a (11-20)-oriented ordered Zr0.5Ti0.5As surface [No. 186] (9.2 Å thick film) was studied in LDA (remark: doubtful: it includes the strain energy of another functional's geometry), where its γ_surf equals 1.74 J/m2.

Within EV93, Ta2Sn [I4/mmm] is found to have a D(E) averaged from about 0.4 eV below to about 0.4 eV above E_F of 0.483 states/eV per atom.

a (010)-oriented ScIn2GaN4 surface [No. 12] (6.4 Å thick film) was studied in PET-MAD-S 1.6 (machine-learned potential), where its γ_surf equals 1.85 J/m2.

a (110)-oriented La3Ag2Zn surface [No. 123] (5.3 Å thick film) was studied in HSE06, where its D(E) averaged from about 0.2 eV below to about 0.2 eV above E_F equals 1.050 states/eV per atom.